Simulation summary

| formula | space group | system | experiment | method | remark | result |
|---|---|---|---|---|---|---|
| Ba6PtAu | P2_1/m, No. 11 | - | - | DFT-r2SCAN | - | formation enthalpy -0.45 eV/atom |
| Mn4FeGa | Amm2, No. 38 | - | - | DFT-r2SCAN | - | formation enthalpy -0.06 eV/atom |
| K2MnV2O7 | P-42_1m, No. 113 | - | - | r²SCAN+U | - | volume 17.1 Å3/atom |
| TlBrF | P4/mbm, No. 127 | temperature: 900, bands: hse06, carriers: holes, doping: 19 | - | perturbation theory (r²SCAN) | - | electronic dielectric constant supplied to AMSET 4.2 |
| Al2SiTe | I-42d | - | - | r²SCAN+rVV10 | - | magnetic moment per atom 0.00 μB/atom |
| ThOTe (thorium oxytelluride) | P4/nmm, No. 129 | - | - | DFT-r2SCAN | - | shear modulus G 29 GPa; E 68 GPa |
| Y3Ag2 | P4/mbm, No. 127 | spin-restricted | - | r²SCAN+rVV10 | - | density ρ 6.22 g/cm^3; atomisation energy per atom 4.08 eV/atom; DOS at EF 1.572 per eV per atom |
| Y3MgIn2 | Cmmm, No. 65 | - | - | DFT-r2SCAN | - | incompressibility 57 GPa |
| CuAuS | Cmme, No. 67 | - | - | DFT-HSE06 | - | calculated band gap 2.75 eV |
| PbMn2Cl6 | P-31m | gap: HSE06, wavelength: 589, thickness: 500 | - | r²SCAN+U+rVV10 with independent particles and HSE06's gap, at long wavelengths | - | independent-particle refractive index in the long-wavelength limit 1.93; long-wavelength birefringence in the independent-particle approximation 0.002 |
| Mg3HgTe4 (101) | I-42m, No. 121 | - | - | r²SCAN+rVV10 | - | surface energy γ 0.52 J/m² |
| SnSb3 | R-3m, No. 166 | - | - | Eliashberg theory (on r²SCAN's linear response, with PBEsol's spin-orbit correction) | - | electronic heat capacity coefficient calculated with r2SCAN, after any correction for spin-orbit interaction 4.19 mJ/(mol K²); superconducting transition temperature from anisotropic Eliashberg theory in r2SCAN, including any correction for spin-orbit coupling 0.3 K; λep 0.42; Tc (isotropic Migdal–Eliashberg) 0.2 K; London magnetic penetration depth of the defect-free crystal (r2SCAN plus any SOC correction) 65 nm; ξ_clean (r²SCAN, incl. spin-orbit coupling correction, if any) 3122 nm |
| beta-indium monoselenide | - | - | - | r²SCAN+rVV10 | - | lattice thermal conductivity along the most conductive direction at 300 K (BTE, r2SCAN) 12.03 W/m·K |
| ScTi | P-6m2 | - | - | DFT-r2SCAN | - | shear modulus G 37 GPa; E 95 GPa |
| In2TeO6 (indium tellurate) | P321, No. 150 | - | - | Boltzmann equation in r²SCAN | - | fractional contribution of intermode tunnelling to κph at T = 300 K from the phonon Boltzmann equation in r2SCAN 4.70 %; r2SCAN Boltzmann-transport lattice thermal conductivity anisotropy (highest/lowest direction) at 300 K 1.05; r2SCAN BTE phonon thermal conductivity κph in the direction of poorest heat conduction at 300 K 8.16 W/m·K; average frequency-normalised phonon linewidth at 300 K (Boltzmann transport, r2SCAN) 1.16 %; r2SCAN direction-averaged lattice thermal conductivity κL at 300 K 8.28 W/m·K |
| BaCa2Si3O9 | P-1 | - | - | DFT-r2SCAN | - | r2SCAN phonon thermal conductivity κph in the direction of best heat conduction at 300 K 2.78 W/m·K |
| alpha-Bi4(P2Se6)3 | - | - | - | r²SCAN+rVV10, harmonic | - | softest optical mode frequency at the Γ point (r2SCAN, negative for an unstable mode) 16 cm-1; frequency of the top phonon branch at Γ at the r2SCAN level, ignoring LO-TO splitting 479 cm-1; softest cell-doubling zone-boundary phonon in r2SCAN (imaginary frequencies given as negative) 10 cm-1; frequency of the leading phonon instability in r²SCAN (negative, 0 if no mode is unstable) 0 cm-1; highest phonon frequency calculated with r2SCAN 479 cm-1; average phonon frequency (r2SCAN) 174 cm-1 |
| spinel magnesium orthosilicate | - | - | Mg2SiO4 (forsterite, Pnma): band gap = 8.7 eV (300 K, normal-incidence specular reflectance) | DFT-HSE06 | - | calculated direct band gap 7.04 eV |
| HfSiSe | P4/nmm | - | - | the Boltzmann equation for a metal (r²SCAN, scaled by Ziman's formula, with PBEsol's spin-orbit correction) | - | r2SCAN Ziman electron-phonon resistivity at 77 K, SOC-corrected where applicable 2.21 uOhm cm |
| MgNi2F6 | P-31m, No. 162 | temperature: 300 | - | Boltzmann equation in the hybrid HSE06 | without scattering by spins | average lattice thermal conductivity at 300 K from the Boltzmann transport equation (HSE06) 9.40 W/m·K; lattice thermal conductivity along the least conductive direction at 300 K (BTE, HSE06) 7.92 W/m·K; max/min LTC anisotropy at 300 K (DFT-HSE06 + BTE) 1.28 |
| KBaAg2Te4 | I4mm, No. 107 | anion: Te | - | r²SCAN+rVV10 | - | hydrolysis reaction energy ΔE for H2Te generation 0.50 eV per H₂O |
| Bi(N3)3 | P-1 | - | - | DFT-HSE06 | - | calculated band gap 3.08 eV |
| Ba2NiZn | R3m, No. 160 | - | - | Meep, on r²SCAN+rVV10 | - | dense-line contrast of the mask 96.2 %; mask-induced best-focus difference between two pitches 14.7 nm |
| ZrW4O12 (21-1) | P2_1/c, No. 14 | alternative termination | - | r²SCAN+rVV10 | - | surface energy γ 0.98 J/m² |